Calculated properties

Nb4SeS11 [No. 6] / rev-vdW-DF2 / computed bandgap energy: 0.00 eV
Pt3Au intermetallic [No. 221] / EAM (force field) / Hill shear modulus: 47.35 GPa / Young's modulus (Voigt–Reuss–Hill average): 130.2 GPa / enthalpy of mixing ΔH_mix with respect to pure Fm-3m platinum and Fm-3m gold: 65.53 meV per atom / Poisson's ratio (Voigt–Reuss–Hill average): 0.375 / longitudinal sound speed in the polycrystalline material: 3.429 km s⁻¹ / polycrystalline transverse sound velocity: 1.534 km s⁻¹
PdNiSn4 [P21/c], (010) surface, 10.4 Å film / BEEF-vdW (remark: doubtful: it includes the strain energy of another functional's geometry) / surface energy σ: 0.57 J/m2
L12 Pt3In [Pm-3m], Al substituting for Pt, 1 in 24 / HSE06 hybrid DFT / substitutional energy: -2.10 eV